DFT results

the uncharged aqueous species [Mn(NO3)(OH)(H2O)4] (octahedral, sextet, ligand bound by 1 O; ligand, in any protonation state: nitrate) was studied in B3LYP-D4/C-PCM with 12 explicit outer waters, where its average distance from manganese to the oxygen donor atoms of the ligand equals 2.362 Å, its mean Mn–OH bond distance equals 2.085 Å, its mean Mn–O(aqua) distance equals 2.244 Å, its number of hydrogen bonds donated to outer-sphere water molecules equals 7 and its no. of H-bonds accepted from outer H₂O equals 8.